Simulation summary

Compound & Space group & Method & Average volume per atom [A^3/atom] \\
\hline
ScPt3Zn2 & P4/mmm & r²SCAN & 15.1 \\
CsKSe & Pnma & r²SCAN+rVV10 & 37.5 \\